DFT results

Calculations on arsenic-site fluorine in GaAs (charge +1, spin 1/2, about Cs symmetry, nucleus: As with 4 Ga at 2.45 to 2.48 Å, 2.48 Å from the atom with the most spin) with PBEsol on HSE06 geometries (remark: this charge is never the stable one; the isotropic part lacks core polarization; in a test radical the isotropic part was over 25% off the all-electron value) yield an A$_{iso}$(⁷⁵As) of 43.6 MHz and a ⁷⁵As anisotropic hyperfine constant b (A∥ = a + 2b) of 9.43 MHz.

With PBEsol on HSE06 geometries, we obtain for silicon-site arsenic adjacent to hydrogen at an interstitial site in α-quartz SiO$_{2}$ in P3$_{2}$21 (charge -1, spin 1/2, about C1 symmetry, nucleus: As with 3 O at 1.87 to 1.98 Å, part of the defect and with the most spin) (remark: this charge is never the stable one; the isotropic part lacks core polarization; in a test radical the isotropic part was over 25% off the all-electron value) an A$_{iso}$(⁷⁵As) of 67.9 MHz and a ⁷⁵As anisotropic hyperfine constant b (A∥ = a + 2b) of 268 MHz.